Simulation summary

## hydroxylated (-111) surface of monoclinic HfO2 (2.3 terminal OH/nm², 2.3 bridging OH/nm², 2.3 H2O/nm²), surface O atom (bonded to H and Hf, and to Hf of the adsorbate; accepting an H bond from O; 0.3 Å below the adsorbate-free surface's top heavy atom) beside intact adsorbed Hf(NEtMe)4, surface coverage 0.76 nm⁻²
r²SCAN on r²SCAN+rVV10 geometries results
remark: at best metastable, as a reacted form is lower; a bond of the surface opens
Bader atomic charge q(O) in the electronic ground state: -1.33 e
Bader charge on core-ionised O, counting the hole's positive charge: -0.85 e